Simulation summary

Q: What does HSE06-D3(BJ)//r²SCAN+rVV10 give for the reaction [C5H9O2]* + Ru(tmm)(CO)3 → [C5H9O2]Ru(tmm)(CO)2* + CO (Ru(tmm)(CO)3 = tricarbonyl(trimethylenemethane)ruthenium) at a full inhibitor layer of pivalic acid (bound by tBuCOOH + OH* → C5H9O2* + H2O; 0.7 per nm²) on methylated a-SiO₂ (SiOCH model) with 2.8 Si-CH₃ and 1.4 OH per nm² (A = 1.45 nm² per cell) (remark: not checked against measurements; one patch of a glass that a learned potential made; the slab may have a lower form)?
A: The reaction energy (from the separated reactants to the adsorbed products) is 1.36 eV and the reaction energy (from the separated reactants to the separated products) is 1.37 eV.

Task: estimate the rev-vdW-DF2 result for CH₂C(CH)O(ads) → CH₂CO(ads) + CH(ads) on Ir(111) (remark: not checked against measurements).
Answer: reaction energy (each species adsorbed separately) -0.79 eV